Computed values

amorphous In-Ga-Zn oxide (In:Ga:Zn = 2:3:1), O atom (bonded to 1 In and 2 Ga; 3.67 Å from the defect) at an O vacancy (charge 0; the missing O was bonded to 2 In and 2 Ga; nearest metals In at 1.9 Å, Ga at 1.9 Å, Ga at 2.4 Å, In at 2.4 Å and In at 3.6 Å) by HSE06 on r²SCAN geometries (remark: such values missed their lab check; a learned potential made the glass) => quadrupole coupling C_Q of ¹⁷O 5.84 MHz
a-GaZnO (Ga:Zn = 1:2), O atom (bonded to 4 Zn; 3.34 Å from the defect) at interstitial H (charge -1; as a hydroxyl; nearest metals Zn at 2.4 Å, Zn at 2.4 Å, Zn at 2.4 Å, Zn at 2.7 Å and Ga at 2.9 Å) by HSE06 on r²SCAN geometries (remark: such values missed their lab check; a learned potential made the glass; it may ionize in a larger cell; metals trap two of the electrons, and in HSE06 such forms are almost never as stable as charge +1; includes a lasting rearrangement of the glass) => quadrupole coupling C_Q of ¹⁷O -1.22 MHz
amorphous In-Ga-Zn-O (In:Ga:Zn = 1:2:1), O atom (bonded to 2 Ga and 1 Zn at 1.89 to 1.98 Å), defect-free quenched configuration #8 by LAK on r²SCAN geometries (remark: such values missed their lab check; a learned potential made the glass) => quadrupole coupling C_Q of ¹⁷O 3.77 MHz
amorphous In-Ga oxide (In:Ga = 1:5), O atom (bonded to 1 In and 3 Ga; to 1 In and 2 Ga without the defect; 3.92 Å from the defect) at an O vacancy (charge +2; the missing O was bonded to 3 Ga; nearest metals Ga at 1.9 Å, Ga at 2.2 Å, Ga at 2.8 Å, Ga at 3.0 Å and Ga at 3.3 Å) by LAK on r²SCAN geometries (remark: such values missed their lab check; a learned potential made the glass; includes a lasting rearrangement of the glass) => quadrupole coupling C_Q of ¹⁷O -2.03 MHz